| crystal | space group | system | functional | remark | result | measured |
|---|---|---|---|---|---|---|
| orthorhombic Gd1 O4 V2 | Pnma | - | r²SCAN | - | volume 10.9 Å³/atom | - |
| monoclinic Ba2 Si1 Te4 | P21/m | - | r²SCAN | - | density 5.05 g/cm³; energy above competing phases -4 meV/atom; cohesive energy 3.83 eV/atom | density = 5.2 g/cm³ (monoclinic, calculated from lattice parameters, X-ray) |
| Ag2CdSiSe3S | Cm | - | HSE06+D3 | - | calculated band gap 1.60 eV | - |
| tetragonal Ga1 Pt5 Zr1 | P4/mmm | - | r²SCAN | - | volume 16.4 Å³/atom | - |
| rhombohedral Bi3 Dy1 O6 | R-3 | - | r²SCAN | 4f moments left out | magnetic moment 0.00 μB/atom | - |
| trigonal ordered Ba0.875Sr0.125Ta2O6 | P-31m | - | r2SCANh | - | volume 15.4 Å³/atom | - |
| Ag16Zn8FeSn7Te8S24 | Cm | - | r2SCAN+rVV10 | - | bulk modulus 59 GPa | - |
| GeSiTe3 | P21/c | (100) surface | r²SCAN | - | ionization potential 5.15 eV | - |
| orthorhombic B2 C2 Mg1 | Pnnm | - | r²SCAN | - | formation energy -0.23 eV/atom | - |
| K2SrTa2O7 | I4/mmm | - | HSE06 | - | calculated least direct gap 4.08 eV | - |
| triclinic Cd1 Co3 Ni8 O32 P8 | P1 | - | r2SCAN+U | the magnetic order is undecided | largest atomic moment 2.61 μB; magnetisation 0.14 T; lead of parallel spins over the best other order -5 meV per magnetic atom | - |
| rhombohedral Ir2 O9 Ra3 | R-3c | - | r²SCAN | - | density 9.22 g/cm³; energy above competing phases -50 meV/atom; cohesive energy 5.01 eV/atom | - |
| tetragonal Ga3 Ni1 Pm1 | I4mm | - | r²SCAN | - | volume 17.9 Å³/atom | - |
| monoclinic Ca1 Ga2 Ge2 O8 | C2/c | - | HSE06 | - | calculated least direct gap 5.05 eV | - |
| Cu16GaAl15Se16S16 | C2 | - | r2SCANh | - | magnetic moment 0.00 μB/atom | - |
| tetragonal ordered FeGe0.5Si0.5 | P4/mmm | (110) face, without spin polarization | r²SCAN | - | work function 4.80 eV | - |
| tetragonal spinel LiZnNbO4 | - | - | r²SCAN | - | depth of the self-trapped electron's level 1.08 eV; electron self-trapping energy 0.19 eV; self-trapping energy of an electron on a metal or metalloid 0.19 eV | - |
| tetragonal Cu2 Fe1 Se4 Si1 | I-42m | - | r²SCAN | - | volume 21.1 Å³/atom | - |
| hexagonal B1 C1 Na1 | P63/mmc | - | r2SCAN+rVV10 | - | formation energy -0.14 eV/atom | - |
| AgIn2AsTe2 | I-4m2 | - | a search for surface states (r2SCAN+rVV10) | a narrow gap among heavy atoms, without spin-orbit coupling | calculated semilocal surface band gap 0.12 eV | - |
| orthorhombic Au1 Ca3 | Pnma | (021) face | r²SCAN | - | surface energy 0.59 J/m2 | - |
| hexagonal Al1 Cs6 K3 Sb4 | P63/mmc | - | r2SCAN+rVV10 | - | magnetic moment 0.00 μB/atom | - |
| monoclinic O32 Pd1 Sn7 W8 | C2 | - | HSE06 | - | calculated band gap 1.85 eV | - |
| hexagonal Mo1 S2 | P63/mmc | - | HSE06+D3 | - | magnetic moment 0.00 μB/atom | - |
| Be2GeSiN4 | I-4 | Mn on Ge's site | the study of a defect (r2SCAN, against HSE06's band edges) | - | defect's formation energy in mid-gap, under the growth that favours it 1.64 eV | - |
| rhombohedral Al31 O48 Pd1 | R3 | - | r²SCAN | - | shear modulus 127 GPa; Young's modulus 327 GPa | - |
| rhombohedral Ga1 P1 S1 Zn1 | R3m | - | HSE06+D3 | - | formation energy -0.71 eV/atom | - |
| cubic Ge16 Mg31 Na1 | I-43m | - | r²SCAN | - | shear modulus 44 GPa; Young's modulus 104 GPa | - |
| VNi15Al4 | P4/m | - | r²SCAN | - | formation energy -0.40 eV/atom | - |
| tetragonal Au6 Sr1 | I4/mmm | - | r²SCAN | - | volume 20.2 Å³/atom | - |
| Hf2ZrC3 | P-3m1 | neutral C vacancy, C-rich | r²SCAN | - | formation energy 1.22 eV | - |
| hexagonal Ge1 Ti2 | P-62m | (11-21) face | the study of adsorption in BEEF-vdW (on RPBE's structures) | - | spread of the adsorption energy of O over BEEF-vdW's ensemble 0.33 eV | - |